Calculated properties

crystal; system; functional; remark; result
low-density amorphous structure of InGaZnO4 at 5.24 grams per cubic centimetre; O atom (bonded to 3 In and 1 Zn at 2.11 to 2.29 Å), non-defective cell, melt-quench realization 7; LAK on r2SCAN geometries; "such values missed their lab check; a learned potential made the glass; the sign means little, as η is near 1"; nuclear quadrupole coupling constant C_Q of ¹⁷O 2.91 MHz
gaseous ZnMe2(OMe2)⁺; doublet, cation of: (dimethyl ether)dimethylzinc; ωB97X-D3(BJ); -; "shortest Zn–C bond length (central atom to ligand) 1.972 Å; longest center-to-ligand Zn–C distance 2.156 Å; Zn–O distance 1.976 Å; C-Zn-C bond angle 107 degrees; minimum C-Zn-O angle 111 degrees; ∠(C–Zn–O)_max 142 degrees"
GaN; iridium interstitial, most stable geometry for each charge state; HSE06; not checked against measurements; "Ω_rel at q = 0 22.9 Å3; rate of change of formation energy with (001) in-plane biaxial tensile strain at charge 0 -435 meV/%; dE_f/dε for uniaxial stress ∥ [100] (ε > 0 in tension, q = 0, min. over orientations) -180 meV/%; strain derivative of the defect formation energy for uniaxial stress along [100] (tensile strain positive), charge state 0, maximum over defect orientations -87 meV/%"
the reaction N(CH3)2* → CH3NCH2* + H* on Si/Ti-terminated C54-TiSi2(131) (axes a < b < c); -; optB88-vdW//rev-vdW-DF2; not checked against measurements; reaction energy with each species adsorbed separately 0.04 eV
Si0.5Ge0.5(100)-(2×1), with one H on each dimer atom, after adsorbing 4.9 HCl per nm²; 1.23 nm² cell; r2SCAN+rVV10; "a rebuilt layer, which a real surface needn't reach; one random arrangement of the alloy"; "Q_Bader (mean, before modification) of surface Ge that ends up bonded to 1 added H 0.19 e; q_Ge from Bader analysis, averaged over surface Ge with 1 bonded added H, after modification 0.59 e; mean length of the intact back bonds to Ge, Si before the modification (surface Ge bonded to 1 H of the added atoms) 2.433 Å; mean length of the intact back bonds to Ge, Si after the modification (surface Ge bonded to 1 H of the added atoms) 2.405 Å"
bare Si(111), with adatoms and rest atoms (2×2); "Cl atom (in Cl3Hf; bonded to Hf; one of 3 alike) of reacted HfCl4 (split into Cl3Hf (on Si) and Cl (on Si)), adsorbed at a surface density of 0.65 × 10¹⁴ per cm²"; r2SCAN on r2SCAN+rVV10 geometries; "the real surface's full reconstruction is left out; other products may be lower"; "ground-state QTAIM charge of Cl -0.65 e; QTAIM charge of Cl in the presence of the core hole, including the hole's charge 0.03 e; number of electrons gained by the adsorbate on core-hole formation from Bader analysis, which overestimates the charge transfer 0.31; CLS_max − CLS_min for Cl 2p3/2 over like atoms (initial state) 0.17 eV"
short-circuited MIM structure (insulator: wurtzite AlN(0001), electrodes: NiAl(110)); 8 cation planes thick, CsCl-type NiAl strained to fit the film, abrupt single-domain model, at the interface that the polarization points toward; r2SCAN+rVV10; "not checked against measurements; the electrode is strained by up to 6.0%"; "interface distance d from the film's terminal cations to the electrode's first atomic layer 2.45 Å; first-layer buckling of the electrode 0.40 Å; area-normalized Bader charge of the adjacent half-electrode -5.67 e/nm²; average Bader charge of the film's outermost N atoms -2.40 e; maximum height of the film's N atoms above its outermost cation plane -0.60 Å"
β-ZrF4(100) slab with one ZrF4 unit added; reaction ZrCl* + F* + HCl(g) → ZrCl2* + HF(g) at the added Zr atom (originally bonded to 6 F), A = 1.54 nm² per surface cell; ωB97M-V//r2SCAN+rVV10; not checked against measurements; reaction energy of ligand uptake 0.30 eV
freestanding HfO2 membrane with (110) faces and 8 cation layers, derived from the polar oIII polymorph (Pca2_1); polar axis [001], HF-covered surfaces (3 HF/36 Å² each); r2SCAN+rVV10; not checked against measurements; "average bond length in cation layer 1 from the surface (averaged over both surfaces) 2.100 Å; average bond length in cation layer 2 from the surface (averaged over both surfaces) 2.117 Å; average bond length in cation layer 3 from the surface (averaged over both surfaces) 2.130 Å; average bond length in cation layer 4 from the surface (averaged over both surfaces) 2.128 Å"
α-cristobalite SiO2(101) with 4.9 ≡Si-OH per nm² (one OH per surface Si bearing it); "etch step (*CH2)(*O)2SiF + HCl(g) → (*O)2SiClF + *CH3 (HCl breaking the Si-C back bond; CH2 in place of one of the site's O neighbours), A = 1.63 nm² per surface cell"; transition-state theory on RPBE//r2SCAN+rVV10; r2SCAN+rVV10 missed its lab check on barriers; "log10 of the pseudo-first-order rate constant in s⁻¹ per free site, from the gas at 1 Torr and 25 °C -36.0; log10 of the pseudo-first-order rate constant in s⁻¹ per free site, from the gas at 1 Torr and 250 °C -19.4; log10 of the pseudo-first-order rate constant in s⁻¹ per free site, from the gas at 1 Torr and 600 °C -10.5; log10 of the rate constant (s⁻¹) from the adsorbed state at 25 °C -28.1"
CH3O(a) → CH3(a) + O(a) on the Rh(111) facet; -; harmonic transition-state theory on RPBE//rev-vdW-DF2; -; "decadic logarithm of the forward rate coefficient in s⁻¹ at 200 °C -1.1; decadic logarithm of the forward rate coefficient in s⁻¹ at 300 °C 1.4; decadic logarithm of the forward rate coefficient in s⁻¹ at 400 °C 3.1; log10 of the site-normalized backward rate constant in s⁻¹ at unit coverages, 300 °C -0.3"
on Ru(10-15), the step Ru(CH3C(CH2)C(CH2)CH2)(a) → Ru(a) + CH3C(CH2)C(CH2)CH2(a); -; RPBE//rev-vdW-DF2; "the saddle has no imaginary mode on a rigid slab; the barrier may be far too high, as the path may not begin at the reactant's lowest pose"; activation energy from the adsorbed reactant 0.90 eV